| formula | space group | method | remark | formation energy [eV/atom] |
|---|---|---|---|---|
| tetragonal AgZr4 | I4/m | BEEF-vdW | doubtful: it includes the strain energy of another functional's geometry | 0.05 |